orthorhombic CoAl5Te3O18 in No. 35, temperature: 300 by r2SCAN => lattice thermal conductivity κ_L in the c direction at 300 K from the phonon BTE with the r2SCAN functional 29.26 W m⁻¹ K⁻¹
CeHf7O16 in P-42m, temperature: 300 by r2SCAN => lattice thermal conductivity κ_L in the c direction at 300 K from the phonon BTE with the r2SCAN functional 4.39 W m⁻¹ K⁻¹
tetragonal Bi2P3N7 in No. 113, temperature: 300 by r2SCAN => lattice thermal conductivity κ_L in the c direction at 300 K from the phonon BTE with the r2SCAN functional 2.47 W m⁻¹ K⁻¹
monoclinic Cs3SrSiS4Br in No. 14, temperature: 300 by r2SCAN => lattice thermal conductivity κ_L in the c direction at 300 K from the phonon BTE with the r2SCAN functional 0.26 W m⁻¹ K⁻¹
orthorhombic Ag2SiO3 in No. 19, temperature: 300 by r2SCAN => lattice thermal conductivity κ_L in the c direction at 300 K from the phonon BTE with the r2SCAN functional 1.17 W m⁻¹ K⁻¹
tetragonal MgSb2O4 in No. 135, temperature: 300 by r2SCAN => lattice thermal conductivity κ_L in the c direction at 300 K from the phonon BTE with the r2SCAN functional 6.45 W m⁻¹ K⁻¹
tetragonal CdBe4Te5 in No. 115, temperature: 300 by r²SCAN+rVV10 => lattice thermal conductivity κ_L in the c direction at 300 K from the phonon BTE with the r2SCAN functional 4.02 W m⁻¹ K⁻¹
orthorhombic AlSbO4 in No. 65, temperature: 300 by r2SCAN => lattice thermal conductivity κ_L in the c direction at 300 K from the phonon BTE with the r2SCAN functional 58.41 W m⁻¹ K⁻¹, ratio of lattice thermal conductivity to coefficient of linear thermal expansion at 300 K (r2SCAN) 9.72 MW/m
tetragonal Be5Ge2Si3N10 in No. 115, temperature: 300 by r2SCAN => lattice thermal conductivity κ_L in the c direction at 300 K from the phonon BTE with the r2SCAN functional 39.50 W m⁻¹ K⁻¹
cubic K3Ba4AgHf4Ta4O24 in No. 215, temperature: 300 by r2SCAN => lattice thermal conductivity κ_L in the c direction at 300 K from the phonon BTE with the r2SCAN functional 5.38 W m⁻¹ K⁻¹
ZrSnO4 in Cmmm, temperature: 300, grain: 20 by r2SCAN => lattice thermal conductivity κ_L in the c direction at 300 K from the phonon BTE with the r2SCAN functional 39.37 W m⁻¹ K⁻¹
rhombohedral LaOs3IrSb12 in No. 148, temperature: 300 by r2SCAN => lattice thermal conductivity κ_L in the c direction at 300 K from the phonon BTE with the r2SCAN functional 1.95 W m⁻¹ K⁻¹
TiIrSbO6 in P42nm, temperature: 300 by r2SCAN => lattice thermal conductivity κ_L in the c direction at 300 K from the phonon BTE with the r2SCAN functional 17.32 W m⁻¹ K⁻¹
Sr2SbI in R-3m, temperature: 300 by r²SCAN+rVV10 => lattice thermal conductivity κ_L in the c direction at 300 K from the phonon BTE with the r2SCAN functional 1.02 W m⁻¹ K⁻¹
rhombohedral BaPbHf2(BO3)4 in No. 148, temperature: 300 by r2SCAN => lattice thermal conductivity κ_L in the c direction at 300 K from the phonon BTE with the r2SCAN functional 1.27 W m⁻¹ K⁻¹
orthorhombic Zn2InNS2 in No. 44, temperature: 300 by r²SCAN+rVV10 => lattice thermal conductivity κ_L in the c direction at 300 K from the phonon BTE with the r2SCAN functional 17.74 W m⁻¹ K⁻¹
LiTaO2 in P63/mmc, temperature: 300 by r2SCAN => lattice thermal conductivity κ_L in the c direction at 300 K from the phonon BTE with the r2SCAN functional 8.03 W m⁻¹ K⁻¹
CaPt3O6 in Cmmm, temperature: 300 by r2SCAN => lattice thermal conductivity κ_L in the c direction at 300 K from the phonon BTE with the r2SCAN functional 50.41 W m⁻¹ K⁻¹
monoclinic TlLa2VMo2O12 in No. 15, temperature: 300 by r2SCAN => lattice thermal conductivity κ_L in the c direction at 300 K from the phonon BTE with the r2SCAN functional 1.21 W m⁻¹ K⁻¹
chalcopyrite ZnGeN2, temperature: 300 by r2SCAN => lattice thermal conductivity κ_L in the c direction at 300 K from the phonon BTE with the r2SCAN functional 69.38 W m⁻¹ K⁻¹
Li2SiO3 in Cmc21, temperature: 300 by r2SCAN => lattice thermal conductivity κ_L in the c direction at 300 K from the phonon BTE with the r2SCAN functional 15.95 W m⁻¹ K⁻¹
tetragonal Al2SiSe in No. 122, temperature: 300, grain: 20 by r²SCAN+rVV10 => lattice thermal conductivity κ_L in the c direction at 300 K from the phonon BTE with the r2SCAN functional 17.89 W m⁻¹ K⁻¹